1. U-Cu-Bi compound UCuBi₂ [P4/nmm, #129], (100) slab, 9.0 Å thick: PBEsol (remark: not the ground state) surface energy 0.95 J/m²